crystal	space group	method	result
AgCuCdSnSe4	I-4	PBEsol	Hill-averaged shear modulus G_H 17.28 GPa; aggregate Young's modulus Y (VRH) 47.14 GPa; elastic modulus C11 69.35 GPa; elastic modulus C12 49.97 GPa; elastic modulus C13 51.61 GPa; elastic modulus C33 76.03 GPa
CaRh3SiGe	P-6m2	PET-OMAD-S (machine-learned potential)	Hill-averaged shear modulus G_H 79.68 GPa; aggregate Young's modulus Y (VRH) 203.2 GPa; elastic modulus C11 229.6 GPa; elastic modulus C12 80.13 GPa; elastic modulus C13 113.0 GPa; elastic modulus C33 314.4 GPa
Si2S3O	C2	PET-OMAD-S (machine-learned potential)	Hill-averaged shear modulus G_H 22.37 GPa; aggregate Young's modulus Y (VRH) 53.01 GPa; highest Γ-point phonon frequency of the simulation cell 941.5 cm^-1; ΔH_mix relative to SiS2 (I-42d) and SiO2 (I-42d) 60.18 meV/atom; VRH Poisson's ratio 0.185; polycrystalline longitudinal elastic wave velocity v_l 5.027 km/s
Ta2Mo2CN	P-3m1	PET-MAD-S 1.6 (machine-learned potential)	Hill-averaged shear modulus G_H 68.39 GPa; aggregate Young's modulus Y (VRH) 187.4 GPa; elastic modulus C11 312.5 GPa; elastic modulus C12 152.9 GPa; elastic modulus C13 222.5 GPa; elastic modulus C33 410.8 GPa
Hf2Nb3N4	P-3m1	SevenNet-0 (machine-learned potential)	Hill-averaged shear modulus G_H 60.18 GPa; aggregate Young's modulus Y (VRH) 166.7 GPa; elastic modulus C11 343.4 GPa; elastic modulus C12 207.6 GPa; elastic modulus C13 204.0 GPa; elastic modulus C33 277.2 GPa
In2GaSb3	P3m1	MACE-MPA-0 (machine-learned potential)	Hill-averaged shear modulus G_H 19.46 GPa; aggregate Young's modulus Y (VRH) 50.76 GPa; elastic modulus C11 74.72 GPa; elastic modulus C12 29.58 GPa; elastic modulus C13 24.46 GPa; elastic modulus C33 82.64 GPa
Mo3TiV2C6	P3m1	PET-OMAD-S (machine-learned potential)	Hill-averaged shear modulus G_H 144.9 GPa; aggregate Young's modulus Y (VRH) 374.6 GPa; elastic modulus C11 489.7 GPa; elastic modulus C12 183.2 GPa; elastic modulus C13 224.5 GPa; elastic modulus C33 461.4 GPa
CaLaNi2Si4	Amm2	SevenNet-l3i5 (machine-learned potential)	Hill-averaged shear modulus G_H 40.74 GPa; aggregate Young's modulus Y (VRH) 108.0 GPa; VRH Poisson's ratio 0.326; polycrystalline longitudinal elastic wave velocity v_l 5.705 km/s; speed of sound (shear waves, polycrystal) 2.902 km/s; Debye characteristic temperature from elastic data 372.7 K
CdIn2SnO6	R-3	PBEsol	Hill-averaged shear modulus G_H 56.05 GPa; aggregate Young's modulus Y (VRH) 147.4 GPa; elastic modulus C11 245.1 GPa; elastic modulus C12 121.8 GPa; elastic modulus C13 75.72 GPa
CaPtGeSi2	I4mm	PET-OMat-S (machine-learned potential)	Hill-averaged shear modulus G_H 28.49 GPa; aggregate Young's modulus Y (VRH) 77.49 GPa; elastic modulus C11 113.3 GPa; elastic modulus C12 75.38 GPa; elastic modulus C13 77.81 GPa; elastic modulus C33 149.4 GPa
NbAl	P2_1/m	PET-OMAD-S (machine-learned potential)	Hill-averaged shear modulus G_H 59.40 GPa; aggregate Young's modulus Y (VRH) 155.8 GPa; VRH Poisson's ratio 0.312; polycrystalline longitudinal elastic wave velocity v_l 5.988 km/s; speed of sound (shear waves, polycrystal) 3.131 km/s; Debye characteristic temperature from elastic data 410.2 K
BeZnS2	Pmn2_1	PBEsol	Hill-averaged shear modulus G_H 46.99 GPa; aggregate Young's modulus Y (VRH) 119.4 GPa; E − E(I-42d) 12.16 meV/atom; VRH Poisson's ratio 0.270; polycrystalline longitudinal elastic wave velocity v_l 6.552 km/s